Simulation summary

Na2Mn(SO4)F2 (space group C2/m) | r2SCAN | ρ_calc: 3.13 g cm⁻³ | E_compound − E_competing phases: 16 meV/atom | E_coh per atom: 4.38 eV per atom
ZrMnNi4 (space group F-43m) | r2SCAN | ρ_calc: 8.24 g cm⁻³ | E_coh per atom: 4.98 eV per atom | Fermi-level density of states: 0.619 per eV per atom
ZrMn4As2 (space group P4_2/mnm), double counting: fixed, kelvin: 600 | PBEsol+DMFT at 600 K with a fixed double counting, paramagnetic | DMFT gap in the paramagnetic phase: 0.0 eV | largest screened local moment along one axis from paramagnetic DMFT: 2.2 μB | maximum root-mean-square z component of the instantaneous local moment in DMFT: 2.86 μB
CdSbS2Br (space group C2/m) | r2SCAN | G-modulus: 19 GPa | Young's modulus: 48 GPa